DFT results

When Ge(Zr)-Ga(Zr) in baddeleyite (zirconium dioxide) (charge 0, spin 1/2, about C1 symmetry, nucleus: Zr with 7 O at 2.09 to 2.25 Å, 3.36 Å from the atom with the most spin) is calculated with PBEsol on HSE06 geometries (remark: a lower, rearranged state exists; the isotropic part lacks core polarization), the axial ⁹¹Zr hyperfine coupling b (A∥ = a + 2b) is 0.24 MHz.